Computed values

Ge4As2Te7 (0001) on BaSnO3 (100) by r2SCAN+rVV10 => work of separation 0.480 J/m2, shortest film–substrate distance 3.10 Å, dipole-induced potential shift at the interface -0.796 eV
hexagonal C (0001) on a trigonal La2O3 (0001) substrate by r2SCAN+rVV10 with HSE06 band edges (remark: this method failed a lab check: a barrier's change between two metals on one substrate) => n-type SBH 3.95 eV, p-type SBH 1.33 eV
Rh (111) on In4Sn3O12 (001) by r2SCAN+rVV10 (remark: this method failed a lab check: work of separation) => work of separation 2.04 J/m2
Au (100) on AlNbO4 (001), coincidence cell 2 by r2SCAN+rVV10 => shortest film–substrate distance 2.69 Å, dipole-induced potential shift at the interface 0.668 eV
P4/mmm FePt(100) on C2/c SrAl4O7(001), fit 3 by r2SCAN+rVV10 with HSE06 band edges (remark: this method failed a lab check: a barrier's change between two metals on one substrate) => n-type SBH 1.71 eV, p-type SBH 3.88 eV
Pa-3 SrN2O6(110) on P-4m2 CdZnTe2(100) [zincblende (110)] by r2SCAN+rVV10 => work of separation 0.307 J/m2, shortest film–substrate distance 2.39 Å, dipole-induced potential shift at the interface -0.0760 eV
FeCo (110) on Sb2Se3 (100) by r2SCAN+rVV10 (remark: this method failed a lab check: work of separation) => work of separation 1.53 J/m2
TeO2/MoTe2 bilayer by r2SCAN+rVV10 with HSE06 band edges => ΔEc (TeO2 relative to MoTe2) 0.730 eV
Pnma PdSi(101) on F-43m GaAs(110) by r2SCAN+rVV10 (remark: this method failed a lab check: work of separation) => work of separation 1.19 J/m2
Mo0.25W0.75Se2/MoS2 bilayer by HSE06 with r2SCAN's spin-orbit shift => calculated bandgap of MoS2 2.07 eV, calculated bandgap of Mo0.25W0.75Se2 1.74 eV
W3Pb gate electrode on SiO2 by r2SCAN (remark: a learned potential made the glass) => Φm,eff 4.26 eV, work function Φ of the detached electrode 4.29 eV, work of adhesion Wad for rigid separation 0.229 J/m2
P21/m PbTi3O7(001) on F-43m BeS(111)A, fit 2 by r2SCAN+rVV10 with HSE06 band edges => ΔEv (PbTi3O7 relative to BeS) -0.825 eV, ΔEc (PbTi3O7 relative to BeS) -1.62 eV
SrSn2As2 (0001) on cubic HfO2 (111) by r2SCAN+rVV10 => shortest film–substrate distance 3.19 Å, dipole-induced potential shift at the interface 0.0520 eV
SrRuO3 (010) on InGa3N4 (010) [wurtzite (11-20)] by r2SCAN+rVV10 (remark: this method failed a lab check: work of separation) => work of separation 3.06 J/m2
Pt5Se4 (001) on Au (110) by r2SCAN+rVV10 => work of separation 1.49 J/m2, shortest film–substrate distance 2.52 Å, contact potential difference 0.386 eV
VH2 (111) on InF3 (0001) by r2SCAN+rVV10 => shortest film–substrate distance 2.09 Å, dipole-induced potential shift at the interface -0.536 eV
HfW2 (110) on AlN (11-20) by r2SCAN+rVV10 => shortest film–substrate distance 2.02 Å, dipole-induced potential shift at the interface 0.535 eV
ThOS (001) on Si (100) by r2SCAN+rVV10 => work of separation 0.948 J/m2, shortest film–substrate distance 2.25 Å, dipole-induced potential shift at the interface -0.364 eV
SrZn2As2 (0001) with a CuSbS2 (001) overlayer by r2SCAN+rVV10 with HSE06 band edges => ΔEv (CuSbS2 relative to SrZn2As2) -1.02 eV, ΔEc (CuSbS2 relative to SrZn2As2) -0.473 eV
Er3Si5/Si (001) Schottky contact, with P segregation by r2SCAN with HSE06 band edges (remark: this method failed a lab check: a barrier's change on adding atoms; 4f levels left out) => n-type SBH 0.201 eV, p-type SBH 0.918 eV
CrN (100) on Te (10-10) by r2SCAN+rVV10 => work of separation 0.695 J/m2, shortest film–substrate distance 2.52 Å, dipole-induced potential shift at the interface -0.254 eV
In0.125Al0.875N/GaN heterojunction, (10−10) orientation, at the in-plane lattice constant of GaN by HSE06 + SOC => ΔEc (GaN relative to In0.125Al0.875N) -0.514 eV, calculated bandgap of In0.125Al0.875N 4.14 eV, calculated bandgap of GaN 3.22 eV
MnPt (001) on Rb2P3 (011) by r2SCAN+rVV10 (remark: this method failed a lab check: work of separation) => work of separation 1.67 J/m2
P-4m2 CdZnTe2(100) [zincblende (110)] on F-43m InAs(110) by r2SCAN+rVV10 => work of separation 1.07 J/m2, shortest film–substrate distance 2.58 Å, dipole-induced potential shift at the interface 0.0501 eV
Pm-3n Cr3Si(110) on Pbam Bi2Al4O9(010) by r2SCAN+rVV10 with HSE06 band edges (remark: this method failed a lab check: a barrier's change between two metals on one substrate) => n-type SBH 1.57 eV, p-type SBH 2.29 eV
Re (0001)/YF3 (010) by r2SCAN+rVV10 => interfacial spacing d 2.28 Å
BiOCl (001) with a SiS2 (010) overlayer by r2SCAN+rVV10 with HSE06 band edges => ΔEv (SiS2 relative to BiOCl) 1.01 eV, ΔEc (SiS2 relative to BiOCl) 1.52 eV
Y/GaAs (001) Schottky contact by r2SCAN with HSE06 band edges (remark: this method failed a lab check: a barrier's change between two contacts on one III–V crystal; this method failed a lab check: a barrier's change between two nitrides or other such compounds on Si or Ge) => n-type SBH 0.245 eV, p-type SBH 0.981 eV [measured: Y on GaAs: Schottky barrier for electrons = 0.71 eV (film, 1e+16 carriers per cm³, MOCVD-grown GaAs, metal deposited in UHV, I-V)]
Zn8TeSe7 (space group P-4m2, No. 115) by r2SCAN => total magnetic moment per atom 0.00 μB per atom
MgCdZn2S4 (space group I-4) by HSE06 => calculated direct gap Eg^dir 3.23 eV
rhombohedral Al2O3 (01-12) with a MgV2O6 (001) overlayer by r2SCAN+rVV10 with HSE06 band edges => ΔEv (MgV2O6 relative to Al2O3) -0.569 eV, ΔEc (MgV2O6 relative to Al2O3) -4.78 eV
Cd (0001)/Ta-terminated tungsten carbide-structured TaN (10−11) by r2SCAN+rVV10 => work of separation 2.37 J/m2, work of adhesion Wad (at most 2γ_metal) 0.919 J/m2, contact angle 0 degrees, interfacial spacing d 2.47 Å